ordered Sc$_{0.5}$Al$_{0.5}$N (R3m, rhombohedral) by GLLB-SC -> computed E$_{g}$ 5.5 eV